Calculated properties

[r²SCAN] Pd3Au2In2 (R-3m, No. 166): partial DOS of Pd 4d states at EF per eV and Pd atom = 0.23, partial DOS of Au 5d states at EF per eV and Au atom = 0.085, partial DOS of In 5s states at EF per eV and In atom = 0.087, partial DOS of In 5p states at EF per eV and In atom = 0.38
[r²SCAN] MgZr2Cu3 (P-3m1): partial DOS of Zr 4d states at EF per eV and Zr atom = 0.97, partial DOS of Cu 3d states at EF per eV and Cu atom = 0.11
[r²SCAN] Mg7Au2In (I4/mmm, No. 139): partial DOS of Au 5d states at EF per eV and Au atom = 0.027, partial DOS of In 5s states at EF per eV and In atom = 0.052, partial DOS of In 5p states at EF per eV and In atom = 0.66
[r²SCAN] ScMo5 (C2/m): partial DOS of Sc 3d states at EF per eV and Sc atom = 0.57, partial DOS of Mo 4d states at EF per eV and Mo atom = 0.51